Calculations on orthorhombic CoReN2 (Pmm2) with r2SCAN meta-GGA yield a computed band gap of 0.00 eV.
With a learned potential, on a structure that the potential relaxed and DFT didn't, we obtain for hexagonal Nb2PSe2 (P6_3/mmc) a volume by a learned potential, on a structure that it relaxed and DFT didn't of 18.80 Å³ per atom, a formation energy by a learned potential, on a structure that it relaxed and DFT didn't of -1.015 eV per atom and an energy above rivals by a learned potential, on a structure that it relaxed and DFT didn't of 15 meV per atom.
With r2SCAN+rVV10, we obtain for the (10-2) surface of Bi2Ti5O13 (P-1) a surface energy of 1.18 J/m².
Calculations on hexagonal LaPd7 (P6_3/mmc) with r2SCAN meta-GGA yield a net magnetic moment of 0.00 μB per atom.